DFT results

- uncovered (111) face of platinum, Si atom (in C6H14NSi; bonded to N, and to 3 Pt of the surface) of reacted SiH3(NiPr2) (split into C6H14NSi (on Pt) and 3 × H (on Pt)), surface coverage 0.94 nm⁻²: RPBE ΔSCF on r2SCAN+rVV10 geometries (remark: not checked against measurements; other products may be lower) core-level Si 2p3/2 binding-energy shift (relative to Si bonded to 3 H and N in gaseous SiH3(NiPr2), after adding the adsorbate-free surface's work function) -1.05 eV
- InGaZnO4 (amorphous, 6.9 surface OH per nm²), Si atom (bonded to 2 H and 2 N, and to O of the surface) of intact adsorbed SiH2(NEt2)2, surface coverage 0.43 nm⁻²: r2SCAN ΔSCF on r2SCAN+rVV10 geometries (remark: not checked against measurements; one small patch, and a learned potential made the glass; the surface is metastable, as it has a lower form; at best metastable, as a reacted form is lower; a bond of the surface opens) core-level Si 2p3/2 binding-energy shift (relative to Si bonded to 2 H and 2 N in gaseous SiH2(NEt2)2) -0.83 eV, initial-state part of the Si 2p3/2 shift (relative to Si bonded to 2 H and 2 N in gaseous SiH2(NEt2)2) 0.37 eV, final-state (screening) part of the Si 2p3/2 shift (relative to Si bonded to 2 H and 2 N in gaseous SiH2(NEt2)2) -1.20 eV
- clean InP(110), Si atom (bonded to N and 3 C; one of 2 alike) of intact adsorbed SiMe3(NHSiMe3), surface coverage 0.68 nm⁻²: PBEsol ΔSCF on r2SCAN+rVV10 geometries (remark: not checked against measurements) core-level Si 2p3/2 binding-energy shift (relative to Si bonded to N and 3 C in gaseous SiMe3(NHSiMe3)) 0.13 eV
- clean, dimerized Si0.5Ge0.5(100) with p(2x2) dimer buckling, Si atom (in SiH3; bonded to 3 H, and to Ge of the surface) of reacted trisilylamine (split into SiH3 (on Ge) and H6NSi2 (on Si)), surface coverage 0.82 nm⁻²: HSE06 ΔSCF on r2SCAN+rVV10 geometries (remark: not checked against measurements; one random arrangement of the alloy; other products may be lower) core-level Si 2p3/2 binding-energy shift (relative to Si bonded to 3 H and N in gaseous SiH3(NSi2H6)) -2.05 eV
- uncovered (111) face of copper, Si atom (bonded to 4 O) of intact adsorbed Si(OEt)4, surface coverage 0.67 nm⁻²: PBEsol ΔSCF on r2SCAN+rVV10 geometries (remark: not checked against measurements) core-level Si 2p3/2 binding-energy shift (relative to Si bonded to 4 O in gaseous Si(OEt)4, after adding the adsorbate-free surface's work function) 0.31 eV
- uncovered, distorted (100) face of TaN in its cubic phase, Si atom (bonded to H and 3 C) of intact adsorbed SiHMe3, surface coverage 0.65 nm⁻²: RPBE ΔSCF on r2SCAN+rVV10 geometries (remark: not checked against measurements; the thin slab distorts; the surface is metastable, as it has a lower form; the slab is probably too thin, so it may be 0.4 eV off; at best metastable, as a reacted form is lower; the hole is probably overscreened in this small cell) core-level Si 2p3/2 binding-energy shift (relative to Si bonded to H and 3 C in gaseous SiHMe3, after adding the adsorbate-free surface's work function) -1.02 eV
- α-cristobalite SiO2(101) with 4.9 single silanols per nm², Si atom (in C6H18Cl2GeSbSi2; bonded to 3 C and Sb; one of 2 alike) of the adsorbed product of the step O-GeCl3* + Sb(SiMe3)3 → O-GeCl2(Sb(SiMe3)2)* + SiMe3Cl (earlier: GeCl4 binds at O-H and loses Cl as HCl), coverage 0.61 per nm²: HSE06 ΔSCF on r2SCAN+rVV10 geometries (remark: not checked against measurements; the product may have lower forms; less sure, as electrons probably drifted into a level that the hole pulls down) core-level Si 2p3/2 binding-energy shift (relative to Si bonded to 3 C and Sb in gaseous Sb(SiMe3)3) 0.32 eV
- clean Cu2O(111), Si atom (in ClH2Si; bonded to 2 H and Cl, and to O of the surface) of reacted SiH2Cl2 (split into ClH2Si (on Cu and O) and Cl (on Cu)), surface coverage 0.81 nm⁻²: r2SCAN ΔSCF on r2SCAN+rVV10 geometries (remark: not checked against measurements; another termination may be more stable; the surface is metastable, as it has a lower form; includes a rearrangement of the slab; other products may be lower; less sure, as electrons probably drifted into a level that the hole pulls down) core-level Si 2p3/2 binding-energy shift (relative to Si bonded to 2 H and 2 Cl in gaseous SiH2Cl2) -1.46 eV, final-state (screening) part of the Si 2p3/2 shift (relative to Si bonded to 2 H and 2 Cl in gaseous SiH2Cl2) -1.91 eV